Simulation summary

DFT (r2SCAN) gives TaPt6Cu [P4/mmm] a shear modulus of 92.3 GPa, a Young's modulus of 248 GPa, a Poisson ratio of 0.34, a density of 19.6 g/cm³, a hydrostatic bulk modulus of 259 GPa and a universal anisotropy index of 0.33. DFT (r2SCAN) predicts that Sc2AsS [R-3m] has a shear modulus of 65.9 GPa, a Young's modulus of 161 GPa, a Poisson ratio of 0.22, a density of 4.27 g/cm³, a hydrostatic bulk modulus of 96.0 GPa and a universal anisotropy index of 0.41.